DFT results

[N12] YPd5Al2 (Fmmm, #69), substitutional tin impurity at the aluminum site (Sn(Al)), 1 out of 8 (remark: doubtful: it includes the strain energy of another functional's geometry): substitutional energy = 1.0 eV
[EAM (force field)] Fe4Pt4Ni (I4/mmm, #139): minimum optical phonon frequency ω_min at the Γ point (imaginary modes negative) = 67.99 1/cm